Computed values

Calculations on Pd₄Cu₅Ag [#123] with r2SCAN meta-GGA yield an average Bader charge of Pd of -0.27 e, an average Bader charge of Cu of 0.23 e and an average Bader charge of Ag of -0.06 e.
Calculations on ZrGeSb [#129] with r2SCAN meta-GGA yield an abs. cross section per particle volume (small sphere in water, 400–700 nm) of 9.2 μm²/μm³ and an abs. cross section per particle volume (small sphere in water, 700–1350 nm) of 5.4 μm²/μm³.